Computed values

bare, unpassivated (100) MgO, N atom (bonded to 2 C and Ti, and to Mg of the surface; N-C 1.46 Å, N-Ti 2.05 Å, N-surface Mg 2.32 Å; one of 2 alike) of intact adsorbed Ti(NMe2)4, adsorbate coverage of 0.71 per nm² by r2SCAN ΔSCF on r2SCAN+rVV10 geometries (remark: its lab check passed, but had no case like this) → N 1s BE (vs. E_vac of the adsorbate-free surface, one-point calibration to experiment) 402.37 eV
amorphous InGaZnO₄ with a surface OH density of 6.9 nm⁻², C atom (in C10H14InO4; bonded to H and 2 C; one of 2 alike) of the adsorbed product of the step O-H* + In(acac)3 → O-In(acac)2* + Hacac, adsorbate coverage of 0.86 per nm² by PBEsol ΔSCF on r2SCAN+rVV10 geometries (remark: its lab check passed, but had no case like this; one small patch, and a learned potential made the glass; the surface is metastable, as it has a lower form; the product may have lower forms) → C 1s BE (vs. E_vac of the adsorbate-free surface, one-point calibration to experiment) 288.86 eV
bare monoclinic ZrO2(-111), Zr atom (in C6H18N3Zr; bonded to 3 N, and to 3 O of the surface) of reacted Zr(NMe2)4 (split into C6H18N3Zr (on O and Zr) and C2H6N (on Zr)), coverage 0.75 per nm² by HSE06 ΔSCF on r2SCAN+rVV10 geometries (remark: not checked against measurements; other products may be lower; less sure for a transition metal in a compound) → core-level Zr 3d5/2 binding-energy shift (relative to Zr bonded to 4 N in gaseous Zr(NMe2)4) 0.96 eV
a-In–Ga–Zn–O with cation ratio In:Ga:Zn = 4:2:3, O atom (bonded to 2 In, 1 Ga and 1 Zn at 1.93 to 2.17 Å), defect-free, melt-quenched sample 6 by HSE06 on r2SCAN geometries (remark: such values missed their lab check; a learned potential made the glass; the sign means little, as η is near 1) → ¹⁷O quadrupole coupling constant (C_Q) 2.44 MHz
OH/NH-terminated β-Si₃N₄(0001) (6.0 and 6.0 nm⁻², respectively), ordered monolayer of the silanetriol C2H8O3Si (O-H* + R-Si(OH)3 → O-Si(OH)2R* + H2O, R = ethyl), areal density 2 nm⁻², 1-molecule supercell by rev-vdW-DF2 (remark: the silanes aren't cross-linked) → average number of bonds between adsorbate and surface, N_b 1 per molecule, length of the bond between the molecule's silicon atom and the surface oxygen atom 1.66 Å
splitting of cyclo[C(CH₂)CHCHCHCH] into cyclo[C(CH)CHCHCHCH] and atomic hydrogen on silicon-terminated PtSi(011) (all species adsorbed, axes b < a < c) by harmonic transition-state theory on RPBE//rev-vdW-DF2 → log10 of the forward rate coefficient in s⁻¹ at 200 °C -3.2, log10 of the forward rate coefficient in s⁻¹ at 300 °C -0.3, log10 of the forward rate coefficient in s⁻¹ at 400 °C 1.8, log10 of the reverse rate coefficient in s⁻¹ per surface site at 300 °C, for unit coverages of the reacting species 2.1, log10 of the probability of reaction per surface impingement from the gas at 300 °C -4.8
sapphire (Al₂O₃), P at the Al position (PAl), net charge -2, off-centre P in the optimised geometry by hybrid DFT (HSE06) → minimum principal value of the onsite force-constant tensor Φ_ii of the phosphorus atom 13.9 eV/Å², intermediate principal value of the onsite force-constant tensor Φ_ii of the phosphorus atom 13.9 eV/Å², on-site force constant of P along the stiffest direction 19.3 eV/Å²
grain-boundary Co in bcc Nb, S3 (111)[1-10] symmetric tilt boundary, A = 0.76 nm² per solute by DFT (r2SCAN) (remark: only its sign was checked against measurements; a lower structure of the clean boundary exists; the host has moments that may be an artifact) → change in Griffith work of interfacial separation per solute atom (Rice-Wang, negative if embrittling), solute kept at the site where cleavage finds it 0.56 eV, change in work of separation per unit area (solute left in its as-cleaved position) 0.12 J/m^2
CoSi₂ (space group Fm-3m), Al at the Co position (AlCo) by DFT (r2SCAN) → relaxation volume in a 192-site supercell 10.8 Å^3, shortest defect–Si distance 2.48 Å, Bader net charge of the aluminum atom forming the defect 1.87 e
α-cristobalite SiO₂(101) at a coverage of 4.9 NH₂ nm⁻², band of the symmetric C-H stretch of CH3 bonded to C (3 modes per cell) at the reacting site after the step N-H* + Hf(NEtMe)4 → N-Hf(NEtMe)3* + HNEtMe, lateral cell size 1.6 nm² by r2SCAN+rVV10 (remark: one of several forms of this termination; the product may have lower forms) → d_avg of the bonds involved in the stretching mode 1.095 Å, Cartesian force constant of the bonded pair projected onto the bond axis 29.4 eV/Å²
bare W(110), ordered monolayer of the alcohol C12H26O (R-OH → RO* + ½ H2, R = dodecyl), 4.72 molecules per nm², 1 per cell by rev-vdW-DF2 (remark: this kind of calculation missed its lab check; such tilts were far too large) → chain tilt θ_t away from the perpendicular to the surface 34 °
Mo(CO)3 adsorbed on Si-terminated Mo3Si(110) by rev-vdW-DF2 → adsorbate net charge from Bader charge analysis -0.07 e, adsorption-induced work function change at a coverage of one adsorbate per 1.35 nm² 0.49 eV, highest harmonic vibrational frequency of the adsorbate 1975 1/cm
Ru(C₂H₅)Cl(CO)₃(ads) → RuCl(CO)₃(ads) + C₂H₅(ads) on RuAl(100) with Al termination by RPBE//rev-vdW-DF2 → activation barrier relative to the adsorbed reactant 0.64 eV
N(CH₃)₃ on the Al-terminated (110) surface of Al₃Ta by r2SCAN+rVV10//rev-vdW-DF2 (remark: the same calculation in rev-vdW-DF2 missed its lab check on binding energies) → harmonic-oscillator adsorption free energy at 10 Pa, 200 °C 0.11 eV, harmonic-oscillator adsorption free energy at 10 Pa, 300 °C 0.36 eV, harmonic-oscillator adsorption free energy at 10 Pa, 400 °C 0.61 eV
antipolar orthorhombic (Pbca) ZrO₂ doped with 3.12 cat.% Zn, charge-compensated by oxygen vacancies on 1.56% of the O sites, relaxed lattice parameters and positions (zero stress), one Zr₃₁ZnO₆₃ SQS, no configurational averaging by DFT (PBEsol) (remark: not checked against measurements) → ΔE vs. Pca2_1 -6.6 meV per formula unit
rhombohedral LaAlO3 (space group R-3c), Ru on Al's site by hybrid DFT (HSE06) (remark: less sure for a partly filled d or f shell; r2SCAN misplaces the host's 4f levels; the host's gap may be too narrow) → ε(+2/+1) − E_v 1.74 eV, E_c − ε(+2/+1) 3.67 eV, ε(+1/0) − E_v 2.58 eV, donor ionization energy (+1/0) 2.84 eV, acceptor ionization energy (0/−1) 3.39 eV, E_c − ε(0/−1) 2.03 eV